Simulation summary

## CaMgB₈ (Pmn2₁, no. 31)
DFT (LDA) results
remark: doubtful: it includes the strain energy of another functional's geometry
formation energy: -0.24 eV/atom

## ordered Cd₀.₂Zn₀.₈Te (I4̄m2, no. 119)
DFT (LDA) results
formation energy: -0.38 eV/atom